First-principles data

crystal; symmetry; case; theory; remark; result
gas-phase reaction SiCl3OH → SiCl2OH + Cl; -; -; a collision-limit estimate on PBE0-D3(BJ) with Lindemann falloff; not checked against measurements; common logarithm of an upper bound to k in s⁻¹ at 300 °C, N2 bath gas at 100 Pa -24.1
NiSi(111) slab with one Ge atom substituted at the Ni site 1.7 Å below its Ni/Si-terminated surface; -; indexed with b < a < c; rev-vdW-DF2; "this method missed its lab check on pure metals; metastable, as the impurity lies over 1 eV lower away from the site"; "energy to replace one nickel atom with germanium, using solid germanium and ferromagnetic solid nickel as reservoirs 2.29 eV; solute segregation energy (zero at the corresponding site 4.0 Å deep, negative where this site is more stable) -0.66 eV"
a-In-Zn-O (cation ratio In:Zn = 1:5); -; "Zn atom (with a share of the trapped electrons; neighbours O at 1.95, 1.97 and 1.99 Å; nearest metal Zn at 2.63 Å; 2.49 Å from the defect) at interstitial H (charge -1; as a hydroxyl; nearest metals Zn at 2.4 Å, Zn at 2.5 Å, Zn at 2.5 Å, Zn at 2.6 Å and Zn at 2.7 Å)"; r2SCAN meta-GGA; "not checked against measurements; a learned potential made the glass; metals trap two of the electrons, and in HSE06 such forms are almost never as stable as charge +1; includes a lasting rearrangement of the glass; without the cell's charged background, about 0.2 eV higher per unit of positive charge; with the core hole its sign may differ"; "Zn 1s binding energy shift without final-state effects, relative to the Zn average in the defect-free film 0.88 eV; change in the atom's initial-state Zn 1s binding energy on introducing the defect 1.19 eV"
amorphous Ga-Zn oxide (Ga:Zn = 5:1); -; "O atom (bonded to 3 Ga; 3.00 Å from the defect) at an O vacancy holding one H (charge +1; as H on metal; the missing O was bonded to 3 Ga; nearest metals Ga at 2.0 Å, Ga at 2.4 Å, Ga at 2.5 Å, Ga at 3.1 Å and Zn at 3.5 Å)"; r2SCAN meta-GGA; "not checked against measurements; a learned potential made the glass; without the cell's charged background, about 0.2 eV higher per unit of positive charge; with the core hole its sign may differ"; "O 1s binding energy shift without final-state effects, relative to the O average in the defect-free film 0.05 eV; change in the atom's initial-state O 1s binding energy on introducing the defect 0.08 eV"
a-HfO2-coated a-InGaZnO4; -; "interstitial H (charge +1; 0.4 Å into the amorphous HfO2 from the interface; nearest its centre are H at 0.0 Å, O at 1.0 Å and O at 2.2 Å) in a stack"; PBEsol on HSE06 geometries; "atoms' shifts narrowly missed their lab check; one small model of the interface; includes a wider rearrangement of the stack"; "defect-induced initial-state ΔE_B(O 1s) for one atom at a distance of 1.0 Å from the defect center 0.71 eV; defect-induced initial-state O 1s binding-energy shift averaged over 2 atoms 2.2 Å from the defect center 0.14 eV; initial-state O 1s core-electron binding energy shift (ΔCEBE) induced by the defect on one atom lying 2.5 Å from its centre, the lower in value of 2 classes at that radius 0.19 eV; defect-induced initial-state O 1s binding-energy shift for one atom 2.5 Å from the defect center (higher-valued of 2 site types at that distance) 0.28 eV; initial-state Hf 4f core-electron binding energy shift (ΔCEBE) induced by the defect on one atom lying 2.5 Å from its centre, the lower in value of 2 classes at that radius 0.24 eV; defect-induced initial-state Hf 4f binding-energy shift for one atom 2.5 Å from the defect center (higher-valued of 2 site types at that distance) 0.46 eV"
CH3C(CH2)(CH3)N* → CH3C(CH2)CH3* + N* on the Al-terminated Al3Ta(110) surface; -; -; rev-vdW-DF2; this method missed its lab check; activation barrier relative to the adsorbed reactant 0.74 eV
epsilon-zirconium dihydride; -; -; RPBE + Boltzmann transport with electron-phonon scattering; the same calculation in r2SCAN missed its lab check; "ρ_a(295 K), phonon-limited 15.9 μΩ·cm; electron-phonon resistivity at 295 K along [001] 15.1 μΩ·cm; phonon-limited electrical resistivity at 295 K from the direction-averaged conductivity 15.6 μΩ·cm; EMFP at 295 K (ρλ product / phonon-limited resistivity) 12.5 nm"
gas-phase dissociative electron attachment e⁻ + SiMe2F2 → SiMeF2 + CH3⁻; -; -; r²SCAN-D4//ωB97X-D3(BJ); not checked against measurements; thermochemical threshold E_th(0 K) 4.00 eV
gas-phase reaction Rh(acac)(C2H4)2 + H2 → RhH(C2H4)2 + Hacac; -; acac: acetylacetonato; transition-state theory on ωB97M(2)//PBE0-D3(BJ); "not checked against measurements; the saddle lies below the separated products; oxidative addition wasn't searched"; "log10 k_eff (s⁻¹) per molecule at 100 Pa co-reactant pressure and 200 °C -9.1; log10 k_eff (s⁻¹) per molecule at 100 Pa co-reactant pressure and 300 °C -6.7; log10 k_eff (s⁻¹) per molecule at 100 Pa co-reactant pressure and 400 °C -5.0"
ruthenium (Ru); P63/mmc; vacancy-mediated jump of one Ga solute atom into an adjacent vacant Ru site, jump vector (0.33, 0.67, 0.5) in fractional coordinates, jump length 2.64 Å; LAK + a wind-force scattering model; "the same calculation in r2SCAN missed its lab check; its sign is often wrong in transition metals"; K (= Z*_w·ρ, j ∥ jump direction, negative along the electron flow) 68 μΩ·cm
diamond (carbon); -; substitutional antimony atom (Sb_C), lowest-energy structure taken separately for each charge; HSE06 hybrid DFT; -; "relaxation volume of the defect with charge 0 17.4 Å3; slope of the defect formation energy versus biaxial strain in the (001) plane (tensile positive) for charge state 0 -899 meV/%; strain sensitivity of the defect formation energy under [110] uniaxial tensile stress, signed minimum over orientations (q = 0) -508 meV/%; strain derivative of the defect formation energy for uniaxial stress along [110] (tensile strain positive), charge state 0, maximum over defect orientations -382 meV/%"
monoclinic HfO2(001) sandwiched between TiN(111) electrodes; -; "Ti atom (bonded to 3 N at 2.04 to 2.07 Å and 1 Hf at 2.87 Å; in the electrode's outer plane) in a stack"; r2SCAN meta-GGA; one small model of the interface; Bader partial charge q of titanium (ground state) 0.98 e
methylated amorphous SiO2 (a model of SiOCH), with 2.8 Si-CH3 and 1.4 OH per nm²; -; "reaction O-H* + Ru(cymene)(chd) → O-Ru(chd)(cymene·H)* (Ru(cymene)(chd) = (1,3-cyclohexadiene)(p-cymene)ruthenium) at a full inhibitor layer of bis(dimethylamino)dimethylsilane (bound by SiMe2(NMe2)2 + H* → SiC4H12N* + C2H7N; 0.7 per nm²), 1.45 nm² cell"; ωB97M-V//r²SCAN+rVV10; "not checked against measurements; one patch of a glass that a learned potential made; the slab may have a lower form"; energy of the adsorbed products relative to the separated reactants 0.15 eV
diffusion of the Al vacancy along the coincidence interface of Al3Sc(111) with O-terminated α-quartz SiO2(0001); -; surface cell ratio 3:4, misorientation 30°, ε1 = 1.7% and ε2 = 1.7% in SiO2; RPBE; "the same calculation in r2SCAN missed its lab check; an idealized interface; a lower structure may exist"; "migration barrier E_m, [10-1] direction 1.70 eV; migration barrier E_m, [-12-1] direction 1.70 eV; minimum migration barrier over directions, relative to the bulk value 0.79 eV; migration barrier in the easiest direction minus the bulk's, plus the segregation energy -0.91 eV"
gas-phase reaction W(O)HF3 → WOF2 + HF; -; -; PBE0-D3(BJ); not checked against measurements; "molar enthalpy of reaction, Δ_rH_m, at 298 K 196.8 kJ/mol; reaction entropy at a temperature of 298 K and a pressure of 1 bar 148 J/(mol K)"
XeF2* on β-Ga2O3(010) fluorinated with 2.9 on-top and 8.7 bridging F per nm²; -; adsorbed without dissociation, 0.73/nm²; RPBE-D3//r²SCAN+rVV10; "not checked against measurements; the surface is metastable, as it has a lower form"; energy of adsorption, negative when adsorption is favorable -0.76 eV
gallium arsenide (GaAs); -; phosphorus substituting for gallium (P_Ga), uncharged; r2SCAN meta-GGA; -; "P–As distance to the 4 nearest As neighbors 2.52 Å; force constant k of the P–As stretch (4 nearest As atoms) 2.8 eV/Å²"
Zn lattice-matched in-plane to an V(110) substrate; -; -; DFT (PBEsol); the same calculation in r2SCAN+rVV10 missed its lab check on wetting; "wetting energy per atom for monolayer 1 (relative to unstrained bulk metal, negative if wetting is favorable) -0.62 eV; layer 2 addition energy per atom, relative to the equilibrium bulk metal -0.10 eV; layer 3 addition energy per atom, relative to the equilibrium bulk metal 0.01 eV; surface energy change Δγ at 1 ML, with the film metal referenced to its bulk -1.61 J/m²; E_b(1 ML) = (E_slab + N E_atom − E_ML/slab)/N 2.20 eV; overlayer-to-subsurface energy difference per atom, E_sub − E_surf, for the first ML capped by one substrate layer 0.96 eV"
surface reaction MoCl4(ads) + SiH3(ads) → MoCl3(ads) + SiH3Cl(ads) on Mo(111); -; -; rev-vdW-DF2; this method puts whole depositions too far uphill; reaction energy at infinite separation of the adsorbed species -0.07 eV
the reaction CHC* → CH* + C* on Si-terminated hexagonal MoSi2(10-11); -; -; harmonic transition-state theory on rev-vdW-DF2; this method missed its lab check on barriers; "log10 of the forward rate constant in s⁻¹ at 200 °C -6.9; log10 of the forward rate constant in s⁻¹ at 300 °C -3.4; log10 of the forward rate constant in s⁻¹ at 400 °C -0.8; log10(k_rev/s⁻¹) at 300 °C, per site at unit coverages -1.8"
clean (001)-oriented C54 TiSi2 surface; -; "surface Ti atom (bonded to H and 8 Si; level with the adsorbate-free surface's top heavy atom) beside adsorbed atomic H, surface concentration Γ = 0.64 nm⁻²"; PBEsol ΔSCF on r²SCAN+rVV10 geometries; "its lab check passed, but had no case like this; the thin slab distorts; the surface is metastable, as it has a lower form"; Ti 2p3/2 core-level shift with respect to the substrate line 0.46 eV
m-hafnium oxide; -; nickel interstitial (Ni_i), charge -1, spin 1/2, about C1 symmetry, nucleus: O with 1 Ni at 1.99 Å and 3 Hf at 2.12 to 2.16 Å, 1.99 Å from the atom with the most spin; HSE06 hybrid DFT; this charge is never the stable one; "¹⁷O Fermi contact term -3.67 MHz; b(¹⁷O) in A∥ = a + 2b -1.77 MHz; ¹⁷O quadrupole coupling constant -1.85 MHz; η 0.73; atomic spin population (Voronoi partitioning) 0.006 electrons; PAW-sphere p spin population of the atom 0.006 electrons"
TiN(001)/a-Al2O3/TiN(001) stack; -; "O atom (bonded to 2 Al at 1.76 to 1.79 Å and 1 Ti at 2.18 Å; 2.1 Å into the amorphous Al2O3 from the electrode's outer plane) in a stack"; PBEsol ΔSCF on r²SCAN geometries; "atoms' shifts narrowly missed their lab check; one small model of the interface; the stack has a lower, rebuilt form; the shift's zero is unsure by a few tenths of an eV"; "O 1s binding energy shift relative to the average in amorphous Al2O3 at 3 to 5.5 Å from the metal -1.44 eV; O 1s BE shift excluding final-state screening, referenced to the mean line of the amorphous Al2O3 region 3 to 5.5 Å from the metal -0.80 eV; electronic relaxation contribution to the O 1s BE shift vs. the average over oxygen atoms 3 to 5.5 Å from the metal in amorphous Al2O3 -0.64 eV"
bare Au(111); -; ordered monolayer of the thiol C7H8S (R-SH → RS* + ½ H2, R = benzyl), 3.92 molecules per nm², 2 per cell; rev-vdW-DF2; "not checked against measurements; without the herringbone reconstruction"; bare-surface work function Φ_0 5.49 eV